Calculated properties

When Ge2Os in C2/m is calculated with rev-vdW-DF2, the V/N is 15.9 Å^3/atom.